Relaxed structures from a DFT study of these cases:
- a 2-atom Bi cluster on bare GaAs(110)
- a single Bi adatom on bare GaAs(110)
- a 3-atom Bi cluster on bare GaAs(110)
- a 4-atom Bi cluster on bare GaAs(110)
- a 5-atom Bi cluster on bare GaAs(110)
- a 6-atom Bi cluster on bare GaAs(110)

They can include metastable forms and reference structures, such as a clean host or a free molecule. Learned potentials proposed many of the starting structures, and made any amorphous part.

A slab (As30Bi5Ga30, net moment 1 μB), relaxed in PBEsol with the first 24 atoms held:
65
Lattice="11.9803 0 0 0 11.2952 0 0 0 27" pbc="T T F"
As 1.997 1.584 2
As 5.99 1.584 2
As 9.984 1.584 2
As 1.997 7.231 2
As 5.99 7.231 2
As 9.984 7.231 2
Ga 0 0.396 2.671
Ga 3.993 0.396 2.671
Ga 7.987 0.396 2.671
Ga 0 6.044 2.671
Ga 3.993 6.044 2.671
Ga 7.987 6.044 2.671
Ga 1.997 2.787 4.159
Ga 5.99 2.787 4.159
Ga 9.984 2.787 4.159
As 0 4.21 4.238
As 3.993 4.21 4.238
As 7.987 4.21 4.238
Ga 1.997 8.434 4.159
Ga 5.99 8.434 4.159
Ga 9.984 8.434 4.159
As 0 9.858 4.238
As 3.993 9.858 4.238
As 7.987 9.858 4.238
Ga 8.014 0.012 6.233
As 2.008 1.412 6.203
As 6.001 1.441 6.231
Ga 11.959 5.628 6.239
Ga 3.97 5.659 6.245
Ga 8.006 5.652 6.23
As 1.968 7.069 6.233
As 5.983 7.059 6.215
As 9.992 7.072 6.221
As 9.998 1.447 6.251
Ga 4.004 11.284 6.265
Ga 11.974 11.279 6.252
Ga 2.026 2.873 8.169
Ga 5.979 2.942 8.192
As 11.95 4.199 8.237
Ga 5.995 8.491 8.206
As 0.008 9.791 8.223
As 8.02 9.842 8.165
As 8.038 4.249 8.256
As 3.997 4.344 8.306
Ga 2.024 8.345 8.341
Ga 9.981 8.374 8.306
As 3.944 9.861 8.261
Ga 9.964 2.694 8.396
Ga 11.76 0.301 9.794
Ga 8.162 6.084 9.832
As 6.015 1.352 10.003
Ga 0.155 5.867 10.004
As 1.918 1.42 10.165
Ga 7.948 11.131 10.221
As 6.074 7.233 10.33
Ga 4.011 11.284 10.265
Ga 3.929 5.74 10.373
As 10.136 7.228 10.531
As 9.832 1.46 10.575
As 2.041 7.299 10.554
Bi 1.174 3.453 11.804
Bi 7.079 9.193 12.095
Bi 5.872 2.011 12.635
Bi 3.864 4.285 12.736
Bi 4.473 10.58 12.84

A slab (As30Bi5Ga30, net moment 1 μB), relaxed in rev-vdW-DF2 with the first 24 atoms held:
65
Lattice="11.9803 0 0 0 11.2952 0 0 0 27" pbc="T T F"
As 1.997 1.584 2
As 5.99 1.584 2
As 9.984 1.584 2
As 1.997 7.231 2
As 5.99 7.231 2
As 9.984 7.231 2
Ga 0 0.396 2.671
Ga 3.993 0.396 2.671
Ga 7.987 0.396 2.671
Ga 0 6.044 2.671
Ga 3.993 6.044 2.671
Ga 7.987 6.044 2.671
Ga 1.997 2.787 4.159
Ga 5.99 2.787 4.159
Ga 9.984 2.787 4.159
As 0 4.21 4.238
As 3.993 4.21 4.238
As 7.987 4.21 4.238
Ga 1.997 8.434 4.159
Ga 5.99 8.434 4.159
Ga 9.984 8.434 4.159
As 0 9.858 4.238
As 3.993 9.858 4.238
As 7.987 9.858 4.238
As 2.007 1.42 6.243
Ga 8.012 0.001 6.274
As 5.997 1.448 6.269
As 9.997 1.453 6.29
Ga 3.971 5.646 6.29
Ga 8.008 5.639 6.268
Ga 11.96 5.614 6.28
As 1.969 7.075 6.271
As 5.985 7.065 6.255
As 9.993 7.077 6.257
Ga 4.002 11.271 6.308
Ga 11.972 11.269 6.288
Ga 2.024 2.865 8.247
As 8.024 9.85 8.247
Ga 5.973 2.929 8.273
As 8.042 4.244 8.322
As 11.948 4.21 8.316
Ga 6 8.478 8.288
As 0.007 9.795 8.29
As 3.947 9.867 8.343
As 3.993 4.355 8.395
Ga 2.025 8.331 8.42
Ga 9.982 8.357 8.383
Ga 9.97 2.676 8.479
Ga 11.763 0.274 9.933
Ga 8.17 6.047 9.965
As 6.012 1.359 10.132
Ga 0.161 5.839 10.154
As 1.918 1.435 10.29
Ga 7.952 11.114 10.348
As 6.077 7.225 10.448
Ga 4.003 11.268 10.396
Ga 3.924 5.741 10.512
As 9.83 1.47 10.707
As 10.143 7.236 10.655
As 2.038 7.334 10.678
Bi 1.141 3.416 12.026
Bi 7.096 9.168 12.258
Bi 5.906 2.038 12.79
Bi 3.861 4.312 12.921
Bi 4.468 10.579 13.003

A slab (As30Bi5Ga30, net moment 1 μB), relaxed in PBEsol with the first 24 atoms held:
65
Lattice="11.9803 0 0 0 11.2952 0 0 0 27" pbc="T T F"
As 1.997 1.584 2
As 5.99 1.584 2
As 9.984 1.584 2
As 1.997 7.231 2
As 5.99 7.231 2
As 9.984 7.231 2
Ga 0 0.396 2.671
Ga 3.993 0.396 2.671
Ga 7.987 0.396 2.671
Ga 0 6.044 2.671
Ga 3.993 6.044 2.671
Ga 7.987 6.044 2.671
Ga 1.997 2.787 4.159
Ga 5.99 2.787 4.159
Ga 9.984 2.787 4.159
As 0 4.21 4.238
As 3.993 4.21 4.238
As 7.987 4.21 4.238
Ga 1.997 8.434 4.159
Ga 5.99 8.434 4.159
Ga 9.984 8.434 4.159
As 0 9.858 4.238
As 3.993 9.858 4.238
As 7.987 9.858 4.238
Ga 4.006 0.045 6.203
Ga 11.938 0.003 6.244
As 1.971 1.41 6.21
As 6.019 1.441 6.232
Ga 3.996 5.647 6.227
As 6.016 7.04 6.191
As 1.987 7.06 6.199
As 9.952 1.454 6.258
Ga 8.024 5.627 6.26
Ga 11.977 5.61 6.275
As 10.003 7.085 6.256
Ga 7.985 11.266 6.262
As 4.004 4.181 8.164
Ga 5.924 8.432 8.189
Ga 2.019 8.517 8.167
As 4.003 9.917 8.162
Ga 2.032 2.739 8.274
Ga 5.979 2.749 8.326
Ga 10.005 2.832 8.326
As 0.036 4.22 8.291
As 7.956 4.257 8.312
As 7.972 9.841 8.289
As 11.967 9.885 8.265
Ga 9.98 8.398 8.36
Ga 8.028 0.438 9.831
Ga 0.019 0.421 9.879
Ga 8.014 6.107 9.931
As 1.918 6.994 10.059
Ga 3.809 5.459 10.22
As 2.243 1.337 10.343
Ga 11.834 5.653 10.301
As 5.738 7.068 10.263
Ga 4.335 11.127 10.254
As 6.022 1.608 10.501
As 10.024 1.647 10.522
As 9.996 7.287 10.563
Bi 5.054 9.076 12.069
Bi 3.311 3.582 12.177
Bi 2.118 8.394 12.336
Bi 0.301 4.066 12.485
Bi 2.175 5.849 13.967

A slab (As30Bi5Ga30, net moment 1 μB), relaxed in rev-vdW-DF2 with the first 24 atoms held:
65
Lattice="11.9803 0 0 0 11.2952 0 0 0 27" pbc="T T F"
As 1.997 1.584 2
As 5.99 1.584 2
As 9.984 1.584 2
As 1.997 7.231 2
As 5.99 7.231 2
As 9.984 7.231 2
Ga 0 0.396 2.671
Ga 3.993 0.396 2.671
Ga 7.987 0.396 2.671
Ga 0 6.044 2.671
Ga 3.993 6.044 2.671
Ga 7.987 6.044 2.671
Ga 1.997 2.787 4.159
Ga 5.99 2.787 4.159
Ga 9.984 2.787 4.159
As 0 4.21 4.238
As 3.993 4.21 4.238
As 7.987 4.21 4.238
Ga 1.997 8.434 4.159
Ga 5.99 8.434 4.159
Ga 9.984 8.434 4.159
As 0 9.858 4.238
As 3.993 9.858 4.238
As 7.987 9.858 4.238
Ga 4.009 0.032 6.245
As 6.011 7.045 6.23
As 1.986 7.067 6.239
As 1.972 1.417 6.25
As 6.021 1.448 6.27
As 9.953 1.458 6.295
Ga 3.992 5.632 6.27
Ga 8.024 5.615 6.3
Ga 11.976 5.594 6.319
As 10.004 7.089 6.296
Ga 7.987 11.252 6.301
Ga 11.938 11.286 6.28
Ga 2.02 8.502 8.247
As 4.002 9.928 8.25
As 4.002 4.187 8.251
Ga 5.918 8.415 8.269
As 11.963 9.885 8.329
Ga 2.03 2.721 8.358
Ga 5.982 2.739 8.404
Ga 10.006 2.81 8.408
As 0.034 4.222 8.375
As 7.963 4.261 8.384
Ga 9.981 8.375 8.443
As 7.972 9.834 8.354
Ga 0.008 0.385 10.015
Ga 8.023 0.405 9.959
Ga 8.027 6.079 10.076
As 1.919 7 10.189
Ga 3.817 5.444 10.349
Ga 11.829 5.631 10.436
As 5.747 7.068 10.388
Ga 4.339 11.132 10.377
As 2.233 1.333 10.47
As 6.031 1.632 10.621
As 10.013 1.643 10.652
As 10.004 7.307 10.699
Bi 5.079 9.091 12.224
Bi 3.332 3.601 12.376
Bi 2.101 8.432 12.482
Bi 0.282 4.036 12.66
Bi 2.142 5.876 14.157

A slab (As30Bi6Ga30), relaxed in r2SCAN+rVV10 with the first 24 atoms held:
66
Lattice="11.9803 0 0 0 11.2952 0 0 0 27" pbc="T T F"
As 1.997 1.584 2
As 5.99 1.584 2
As 9.984 1.584 2
As 1.997 7.231 2
As 5.99 7.231 2
As 9.984 7.231 2
Ga 0 0.396 2.671
Ga 3.993 0.396 2.671
Ga 7.987 0.396 2.671
Ga 0 6.044 2.671
Ga 3.993 6.044 2.671
Ga 7.987 6.044 2.671
Ga 1.997 2.787 4.159
Ga 5.99 2.787 4.159
Ga 9.984 2.787 4.159
As 0 4.21 4.238
As 3.993 4.21 4.238
As 7.987 4.21 4.238
Ga 1.997 8.434 4.159
Ga 5.99 8.434 4.159
Ga 9.984 8.434 4.159
As 0 9.858 4.238
As 3.993 9.858 4.238
As 7.987 9.858 4.238
As 2.006 1.422 6.231
As 5.982 1.431 6.24
As 9.981 1.388 6.187
Ga 11.972 5.638 6.223
Ga 3.994 5.658 6.228
Ga 8.008 5.66 6.228
As 1.988 7.065 6.201
As 5.995 7.068 6.234
As 10.004 7.077 6.223
Ga 0.007 11.285 6.242
Ga 4.002 11.269 6.273
Ga 7.976 11.267 6.264
Ga 1.961 8.543 8.144
Ga 9.962 2.744 8.206
Ga 6.001 2.893 8.238
As 8.02 4.235 8.188
As 11.961 4.18 8.195
As 3.936 4.251 8.243
As 8.031 9.792 8.226
Ga 1.971 2.729 8.319
Ga 6.006 8.435 8.28
Ga 10.016 8.374 8.315
As 3.999 9.872 8.29
As 11.94 9.935 8.262
Ga 11.816 5.957 9.792
Ga 3.998 6.027 9.88
As 6.023 1.306 10.074
Ga 3.879 0.108 10.224
As 10.034 1.382 10.238
Ga 8.048 11.231 10.17
Ga 8.276 5.391 10.316
As 6.158 6.967 10.347
As 1.879 7.193 10.25
Ga 0.322 11.263 10.342
As 2.04 1.684 10.472
As 9.947 7.216 10.527
Bi 9.169 3.3 12.087
Bi 1.011 9.079 12.129
Bi 6.491 1.951 12.675
Bi 3.705 10.337 12.71
Bi 5.879 8.285 12.793
Bi 7.947 10.517 12.8

A slab (As30Bi6Ga30), relaxed in r2SCAN+rVV10 with the first 24 atoms held:
66
Lattice="11.9803 0 0 0 11.2952 0 0 0 27" pbc="T T F"
As 1.997 1.584 2
As 5.99 1.584 2
As 9.984 1.584 2
As 1.997 7.231 2
As 5.99 7.231 2
As 9.984 7.231 2
Ga 0 0.396 2.671
Ga 3.993 0.396 2.671
Ga 7.987 0.396 2.671
Ga 0 6.044 2.671
Ga 3.993 6.044 2.671
Ga 7.987 6.044 2.671
Ga 1.997 2.787 4.159
Ga 5.99 2.787 4.159
Ga 9.984 2.787 4.159
As 0 4.21 4.238
As 3.993 4.21 4.238
As 7.987 4.21 4.238
Ga 1.997 8.434 4.159
Ga 5.99 8.434 4.159
Ga 9.984 8.434 4.159
As 0 9.858 4.238
As 3.993 9.858 4.238
As 7.987 9.858 4.238
As 2.004 1.376 6.187
As 6.005 1.41 6.222
As 9.958 1.413 6.226
Ga 4.015 5.674 6.219
Ga 7.987 5.652 6.24
Ga 11.978 5.656 6.235
As 1.999 7.084 6.212
As 6.005 7.095 6.246
As 9.989 7.094 6.242
Ga 4.022 11.27 6.237
Ga 11.957 11.291 6.245
Ga 7.975 11.246 6.264
Ga 2.029 2.833 8.133
As 0.006 4.202 8.178
As 4.006 4.234 8.154
As 7.993 4.194 8.217
Ga 1.954 8.505 8.217
As 4.017 9.83 8.248
Ga 5.971 2.794 8.256
Ga 10.016 2.761 8.283
Ga 10.024 8.525 8.263
As 7.949 9.83 8.305
As 0.016 9.976 8.299
Ga 5.962 8.316 8.406
Ga 4.131 0.371 9.791
Ga 8.03 0.427 9.82
Ga 7.8 5.942 9.863
As 1.952 6.988 10.102
As 2.078 1.559 10.239
Ga 3.902 5.475 10.249
Ga 11.974 5.52 10.225
As 9.989 6.988 10.205
Ga 11.894 0.147 10.299
As 6.035 1.635 10.469
As 9.98 1.664 10.468
As 5.831 7.071 10.582
Bi 3.027 3.447 12.075
Bi 2.38 8.296 12.436
Bi 0.091 4.108 12.51
Bi 9.923 8.172 12.682
Bi 0.116 10.275 12.728
Bi 0.295 6.712 14.004

A slab (As30Bi6Ga30), relaxed in r2SCAN+rVV10 with the first 24 atoms held:
66
Lattice="11.9803 0 0 0 11.2952 0 0 0 27" pbc="T T F"
As 1.997 1.584 2
As 5.99 1.584 2
As 9.984 1.584 2
As 1.997 7.231 2
As 5.99 7.231 2
As 9.984 7.231 2
Ga 0 0.396 2.671
Ga 3.993 0.396 2.671
Ga 7.987 0.396 2.671
Ga 0 6.044 2.671
Ga 3.993 6.044 2.671
Ga 7.987 6.044 2.671
Ga 1.997 2.787 4.159
Ga 5.99 2.787 4.159
Ga 9.984 2.787 4.159
As 0 4.21 4.238
As 3.993 4.21 4.238
As 7.987 4.21 4.238
Ga 1.997 8.434 4.159
Ga 5.99 8.434 4.159
Ga 9.984 8.434 4.159
As 0 9.858 4.238
As 3.993 9.858 4.238
As 7.987 9.858 4.238
Ga 7.957 0.01 6.229
Ga 0.013 0.05 6.199
As 9.967 1.425 6.223
As 2.022 1.451 6.233
As 2.021 7.026 6.183
As 9.988 7.04 6.188
As 6.006 7.06 6.235
Ga 3.999 11.291 6.242
As 5.972 1.461 6.255
Ga 0.005 5.62 6.252
Ga 4.027 5.616 6.255
Ga 7.991 5.603 6.278
Ga 1.961 8.475 8.131
As 0.014 9.906 8.131
As 0.014 4.196 8.237
Ga 10.026 8.481 8.152
As 7.969 9.813 8.185
As 3.995 9.863 8.245
Ga 1.994 2.767 8.329
Ga 6.008 2.827 8.336
Ga 10.007 2.782 8.278
As 8.007 4.226 8.31
As 3.972 4.27 8.322
Ga 5.97 8.384 8.309
Ga 7.928 0.277 9.812
Ga 4.02 0.414 9.829
Ga 4.037 6.13 9.935
As 9.943 7.008 10.075
As 10.143 1.192 10.221
As 1.8 7.163 10.206
Ga 0.341 11.123 10.213
Ga 11.889 5.548 10.261
Ga 7.875 5.675 10.304
As 2.025 1.592 10.477
As 6.037 1.58 10.504
As 6.021 7.307 10.516
Bi 1.06 9.12 12.065
Bi 10.069 8.507 12.292
Bi 10.008 2.325 12.698
Bi 0.269 4.343 12.654
Bi 7.852 4.441 12.74
Bi 10.121 6.036 14.04

A slab (As30Bi6Ga30), relaxed in PBEsol with the first 24 atoms held:
66
Lattice="11.9803 0 0 0 11.2952 0 0 0 27" pbc="T T F"
As 1.997 1.584 2
As 5.99 1.584 2
As 9.984 1.584 2
As 1.997 7.231 2
As 5.99 7.231 2
As 9.984 7.231 2
Ga 0 0.396 2.671
Ga 3.993 0.396 2.671
Ga 7.987 0.396 2.671
Ga 0 6.044 2.671
Ga 3.993 6.044 2.671
Ga 7.987 6.044 2.671
Ga 1.997 2.787 4.159
Ga 5.99 2.787 4.159
Ga 9.984 2.787 4.159
As 0 4.21 4.238
As 3.993 4.21 4.238
As 7.987 4.21 4.238
Ga 1.997 8.434 4.159
Ga 5.99 8.434 4.159
Ga 9.984 8.434 4.159
As 0 9.858 4.238
As 3.993 9.858 4.238
As 7.987 9.858 4.238
As 2.007 1.427 6.235
As 5.98 1.437 6.246
As 9.979 1.391 6.191
Ga 11.972 5.642 6.225
Ga 3.994 5.662 6.229
Ga 8.01 5.663 6.231
As 1.987 7.07 6.205
As 5.995 7.071 6.237
As 10.004 7.083 6.228
Ga 0.007 11.287 6.245
Ga 4.001 11.27 6.276
Ga 7.974 11.269 6.268
Ga 9.96 2.74 8.219
As 8.021 4.239 8.198
As 11.961 4.177 8.197
As 3.934 4.252 8.246
Ga 1.958 8.542 8.155
As 8.035 9.79 8.23
Ga 1.971 2.725 8.331
Ga 6 2.894 8.251
Ga 6.006 8.433 8.291
Ga 10.021 8.368 8.33
As 3.999 9.874 8.297
As 11.937 9.941 8.273
Ga 11.811 5.964 9.789
Ga 4.006 6.045 9.873
As 6.019 1.299 10.081
Ga 3.866 0.112 10.227
Ga 8.046 11.229 10.177
As 10.037 1.377 10.251
Ga 8.289 5.398 10.325
As 1.877 7.198 10.262
As 6.177 6.97 10.36
Ga 0.328 11.269 10.352
As 2.038 1.701 10.498
As 9.951 7.235 10.555
Bi 9.143 3.284 12.085
Bi 1.019 9.082 12.127
Bi 6.472 1.939 12.683
Bi 3.694 10.366 12.731
Bi 5.855 8.309 12.783
Bi 7.93 10.524 12.816

A slab (As30Bi6Ga30), relaxed in rev-vdW-DF2 with the first 24 atoms held:
66
Lattice="11.9803 0 0 0 11.2952 0 0 0 27" pbc="T T F"
As 1.997 1.584 2
As 5.99 1.584 2
As 9.984 1.584 2
As 1.997 7.231 2
As 5.99 7.231 2
As 9.984 7.231 2
Ga 0 0.396 2.671
Ga 3.993 0.396 2.671
Ga 7.987 0.396 2.671
Ga 0 6.044 2.671
Ga 3.993 6.044 2.671
Ga 7.987 6.044 2.671
Ga 1.997 2.787 4.159
Ga 5.99 2.787 4.159
Ga 9.984 2.787 4.159
As 0 4.21 4.238
As 3.993 4.21 4.238
As 7.987 4.21 4.238
Ga 1.997 8.434 4.159
Ga 5.99 8.434 4.159
Ga 9.984 8.434 4.159
As 0 9.858 4.238
As 3.993 9.858 4.238
As 7.987 9.858 4.238
As 9.977 1.393 6.226
As 1.987 7.078 6.244
As 2.007 1.428 6.273
As 5.981 1.442 6.285
Ga 11.972 5.632 6.261
Ga 3.994 5.651 6.268
Ga 8.009 5.653 6.272
As 5.993 7.081 6.279
As 10.005 7.091 6.266
Ga 0.008 11.271 6.288
Ga 4.003 11.254 6.321
Ga 7.971 11.253 6.309
Ga 1.954 8.53 8.238
Ga 9.952 2.726 8.29
Ga 6.002 2.883 8.332
As 11.957 4.176 8.258
As 3.93 4.251 8.314
As 8.021 4.253 8.285
As 8.035 9.793 8.315
Ga 1.968 2.705 8.411
Ga 6.001 8.421 8.377
Ga 10.026 8.358 8.408
As 3.994 9.883 8.39
As 11.937 9.956 8.363
Ga 11.8 5.932 9.919
Ga 4.011 6 10.022
As 6.027 1.3 10.209
Ga 8.054 11.204 10.316
Ga 3.863 0.101 10.375
As 10.045 1.377 10.36
As 1.874 7.185 10.382
Ga 8.299 5.381 10.462
As 6.182 6.967 10.492
Ga 0.337 11.26 10.498
As 2.042 1.733 10.628
As 9.949 7.256 10.678
Bi 9.197 3.29 12.242
Bi 0.977 9.052 12.29
Bi 6.482 1.972 12.837
Bi 3.684 10.33 12.891
Bi 5.878 8.267 12.97
Bi 7.954 10.52 12.984

A slab (As30Bi6Ga30), relaxed in PBEsol with the first 24 atoms held:
66
Lattice="11.9803 0 0 0 11.2952 0 0 0 27" pbc="T T F"
As 1.997 1.584 2
As 5.99 1.584 2
As 9.984 1.584 2
As 1.997 7.231 2
As 5.99 7.231 2
As 9.984 7.231 2
Ga 0 0.396 2.671
Ga 3.993 0.396 2.671
Ga 7.987 0.396 2.671
Ga 0 6.044 2.671
Ga 3.993 6.044 2.671
Ga 7.987 6.044 2.671
Ga 1.997 2.787 4.159
Ga 5.99 2.787 4.159
Ga 9.984 2.787 4.159
As 0 4.21 4.238
As 3.993 4.21 4.238
As 7.987 4.21 4.238
Ga 1.997 8.434 4.159
Ga 5.99 8.434 4.159
Ga 9.984 8.434 4.159
As 0 9.858 4.238
As 3.993 9.858 4.238
As 7.987 9.858 4.238
As 2.002 1.378 6.188
As 6.002 1.417 6.227
As 9.954 1.418 6.231
Ga 4.014 5.677 6.221
Ga 7.984 5.656 6.242
Ga 11.975 5.66 6.236
As 1.996 7.088 6.217
As 9.985 7.1 6.248
Ga 4.022 11.272 6.24
Ga 11.953 11.293 6.248
As 6.003 7.103 6.251
Ga 7.972 11.249 6.268
Ga 2.029 2.825 8.144
As 0.006 4.199 8.179
As 4.003 4.235 8.16
As 7.994 4.194 8.218
Ga 1.953 8.503 8.229
As 4.018 9.827 8.25
Ga 5.97 2.792 8.267
Ga 10.014 2.756 8.297
Ga 10.022 8.529 8.273
As 7.947 9.838 8.315
As 0.017 9.983 8.308
Ga 5.966 8.313 8.42
Ga 4.14 0.38 9.787
Ga 8.035 0.45 9.822
Ga 7.792 5.952 9.861
As 1.956 6.978 10.108
Ga 11.975 5.514 10.23
As 9.991 6.987 10.211
Ga 11.889 0.145 10.314
As 2.075 1.551 10.252
Ga 3.909 5.47 10.26
As 6.034 1.656 10.49
As 9.99 1.686 10.499
As 5.822 7.083 10.601
Bi 3.03 3.435 12.072
Bi 0.098 4.084 12.507
Bi 2.375 8.261 12.452
Bi 9.924 8.148 12.691
Bi 0.118 10.242 12.735
Bi 0.284 6.683 14.005

A slab (As30Bi6Ga30), relaxed in rev-vdW-DF2 with the first 24 atoms held:
66
Lattice="11.9803 0 0 0 11.2952 0 0 0 27" pbc="T T F"
As 1.997 1.584 2
As 5.99 1.584 2
As 9.984 1.584 2
As 1.997 7.231 2
As 5.99 7.231 2
As 9.984 7.231 2
Ga 0 0.396 2.671
Ga 3.993 0.396 2.671
Ga 7.987 0.396 2.671
Ga 0 6.044 2.671
Ga 3.993 6.044 2.671
Ga 7.987 6.044 2.671
Ga 1.997 2.787 4.159
Ga 5.99 2.787 4.159
Ga 9.984 2.787 4.159
As 0 4.21 4.238
As 3.993 4.21 4.238
As 7.987 4.21 4.238
Ga 1.997 8.434 4.159
Ga 5.99 8.434 4.159
Ga 9.984 8.434 4.159
As 0 9.858 4.238
As 3.993 9.858 4.238
As 7.987 9.858 4.238
As 2.003 1.386 6.229
As 6 1.423 6.266
As 9.952 1.422 6.27
Ga 7.981 5.644 6.279
Ga 11.973 5.646 6.279
Ga 4.012 5.663 6.265
As 1.993 7.095 6.257
As 6.001 7.108 6.291
As 9.983 7.105 6.285
Ga 7.97 11.237 6.306
Ga 4.022 11.259 6.278
Ga 11.954 11.283 6.289
Ga 2.034 2.817 8.225
As 0.007 4.211 8.267
As 4.007 4.25 8.253
As 7.992 4.195 8.287
Ga 1.949 8.493 8.31
Ga 10.024 8.521 8.348
As 4.023 9.825 8.318
Ga 10.017 2.745 8.374
Ga 5.966 2.776 8.351
As 7.943 9.839 8.384
As 0.017 9.998 8.394
Ga 5.966 8.289 8.506
Ga 4.141 0.347 9.924
Ga 8.035 0.424 9.963
Ga 7.795 5.924 9.999
As 1.956 6.989 10.24
As 9.994 6.996 10.335
As 2.07 1.546 10.367
Ga 3.915 5.457 10.402
Ga 11.975 5.494 10.37
Ga 11.872 0.134 10.453
As 6.033 1.662 10.624
As 9.983 1.711 10.624
As 5.829 7.096 10.744
Bi 3.041 3.411 12.235
Bi 2.38 8.278 12.616
Bi 0.079 4.07 12.675
Bi 9.881 8.167 12.84
Bi 0.103 10.276 12.914
Bi 0.261 6.692 14.194
